ScAl [Pm-3m], Nb migration by the vacancy mechanism, on Sc's site, paired with a vacancy of Sc
functional: r²SCAN
niobium Bader net charge in the minimum-energy state: -0.26 e
magnetic moment of Nb in the lowest-energy state: 0 μB
defect-induced volume change upon relaxation, lowest-energy state: -17.0 Å3
shortest Nb–Al interatomic distance in the most stable configuration: 2.83 Å
shortest Nb–Sc interatomic distance in the most stable configuration: 3.26 Å

tungstenite (tungsten disulphide) [#194], Nb–Cl complex (Nb$_\text{W}$–Cl$_\text{S}$), 2H polytype, at the measured lattice, charge 0, atom: Nb with 5 S at 2.43 to 2.44 Å and 1 Cl at 2.50 Å, part of the defect
functional: r²SCAN
ground-state Bader charge of Nb: 1.60 e